Calculated properties

## Mo thermal ALD process Mo(CH2CHCHCH2)3/O2/CH3OH on Mo(110), doses: 10 Pa for 2 s then 100 Pa for 10 s then 100 Pa for 10 s, with 5 s purges
a mean-field microkinetic model on r²SCAN+rVV10//rev-vdW-DF2 (worse than guessing on published processes) results
remark: this model missed its lab check; the precursor already loosens a ligand as it lands; the model has no sink for the precursor's carbon, so any that stays limits growth; saturation is unsure, as dense layers rebuild the surface; no growth of Mo, with solid MoO2 favoured; that may be false, as this functional puts deposition too far uphill
net Mo GPC at 100 °C: 0.00 atoms/nm²

## thermal ALD process for Mo3Si with MoCl5 as the first precursor and SiH2Cl2 as the second reactant on Si-terminated Mo3Si(110), doses: 10 Pa for 2 s then 100 Pa for 10 s, with 5 s purges
a mean-field microkinetic model on r²SCAN+rVV10//rev-vdW-DF2 (worse than guessing on published processes) results
remark: this model missed its lab check; some by-products' volatility is assumed; self-limited growth, off the film's composition; the amount may depend on the film's assumed reach
net Mo GPC at 300 °C: 0.27 atoms/nm²
net Si GPC at 300 °C: 0.53 atoms/nm²
net Mo GPC at 400 °C: 2.6 atoms/nm²
net Si GPC at 400 °C: 5.3 atoms/nm²

## thermal MoSi2 ALD cycle MoF6/purge/SiH3Cl/purge on Si-terminated hex-MoSi2(10-11), doses: 10 Pa for 2 s then 100 Pa for 10 s, with 5 s purges
a mean-field microkinetic model on RPBE//rev-vdW-DF2 (worse than guessing on published processes) results
remark: this model missed its lab check; some by-products' volatility is assumed; saturation is unsure, as dense layers rebuild the surface; no growth of MoSi2; that may be false, as this functional puts deposition too far uphill
net Mo GPC at 300 °C: 0.013 atoms/nm²
net Si GPC at 300 °C: 0.00 atoms/nm²